Computed values

Crystal, System, Theory, Remark, Molecular adsorption energy (negative if bound) [eV]
Cu2O(100) with 5.6 bridging OH per nm² (a model of copper's native oxide), "H2O adsorbed on a full inhibitor layer of butanethiol (bound by BuSH + OH* → C4H9S* + H2O; 5.6 per nm²), 1.43 nm² cell", optB88-vdW//r²SCAN+rVV10, r2SCAN+rVV10 missed its lab check on layers' densities and losses, -0.16
bare TiN(100), "WF6 adsorbed on a full inhibitor layer of acetylacetone (enol) (bound by Hacac → C5H7O2* + ½ H2; 3.4 per nm²), 1.78 nm² cell", optB88-vdW//r²SCAN+rVV10, "not checked against measurements; its electronic state is in doubt; the adsorbed precursor is ionized, so this holds only at about one per cell", -1.24